r2SCAN+SOC gives Mo13 Nb3 (space group Amm2, #38) an electronic density of states near the Fermi level (within about 0.4 eV) of 0.516 states/eV per atom.
HISS predicts that Si8 Ti3 V1 (space group C2, #5) has an electronic density of states near the Fermi level (within about 0.4 eV) of 0.215 states/eV per atom.
LDA gives Nb1 Rh1 Ru1 Sc1 (space group F-43m, #216) an electronic density of states near the Fermi level (within about 0.4 eV) of 0.821 states/eV per atom.
PBEsol gives a Ga_Al center (site 4 of 4) in Al7 Ni4 Pt3 (space group P4/mmm, #123) (with 3.57% gallium) an electronic density of states near the Fermi level (within about 0.4 eV) of 0.406 states/eV per atom.